First-principles data

Compound & Functional & Remark & Formation energy per atom [eV per atom] \\
\hline
3R-silver aluminium oxide & DFT (LDA) & doubtful: it includes the strain energy of another functional's geometry & -2.24 \\